Ag2Ga5Al5 (C2/m) by r2SCAN -> average Bader volume of Ag 21.1 Å3, average Bader volume of Ga 19.6 Å3, average Bader volume of Al 13.7 Å3
CaZnGe2N4 (I-4) by r2SCAN -> average Bader volume of Ca 11.9 Å3, average Bader volume of Zn 11.8 Å3, average Bader volume of Ge 9.0 Å3, average Bader volume of N 14.4 Å3
Sc3Zn2Ga3 (Cmcm) by r2SCAN -> average Bader volume of Sc 12.5 Å3, average Bader volume of Zn 18.8 Å3, average Bader volume of Ga 22.9 Å3
CaIrZnGa (Cmc21) by r2SCAN -> average Bader volume of Ca 13.8 Å3, average Bader volume of Ir 26.1 Å3, average Bader volume of Zn 17.6 Å3, average Bader volume of Ga 18.9 Å3